- La2LiMgRh2Si4 in C222: HSE06 B0 108 GPa
- Au4Ba3Cu2 in C2/m: PBEsol B0 53 GPa
- AgAlHg2Te4 in I-42m: GAM B0 29 GPa
- Nb3V in Fm-3m: PET-MAD-S 1.6 (machine-learned potential) B0 127 GPa
- BaInP in P4/nmm: PBEsol B0 35 GPa
- CHfNZr in P3m1: PBEsol B0 249 GPa
- BRh6Zn5 in Immm: PET-OMat-S (machine-learned potential) B0 176 GPa
- Hf4Zr3Ti in Pmn21: SevenNet-l3i5 (machine-learned potential) B0 100 GPa
- C3Nb2Y2 in C2/m: MACE-MPA-0 (machine-learned potential) B0 123 GPa
- O4Ti3Zr5 in Cm: SevenNet-l3i5 (machine-learned potential) B0 192 GPa
- Br2ClCs2F3 in P3m1: SevenNet-l3i5+D3(BJ) (machine-learned potential) (remark: doubtful: it relaxed to a cell whose proportions differ from the given one's by over 8%) B0 10 GPa
- AgHg2Pd4 in Immm: SevenNet-l3i5 (machine-learned potential) B0 126 GPa